Calculated properties

## a bilayer of WSSe (S-W-Se from the bottom) on WSSe (Se-W-S from the bottom) in AbA AbA stacking, at +4% biaxial strain, sites lettered from the bottom, anions in capitals
optB86b-vdW results
remark: not checked against measurements; sensitive to the choice of valence shells
stacking energy relative to AbA BcB: 83.22 meV per unit cell
vertical separation between the closest atomic planes of neighboring layers: 3.633 Å